Simulation summary

| compound | case | theory | remark | lowest-formation-energy charge state across the whole amorphous InGa3Zn2O8 band gap [e] |
|---|---|---|---|---|
| Zn_Al near the a-Al2O3/a-InGa3Zn2O8 interface | z = 4.8 Å into a-Al2O3 (z = 0 at interface 2), bonding neighbors: 5 O | DFT-HSE06 | one site in one model; shallow levels aren't counted; a stable charge may be missing | -1 |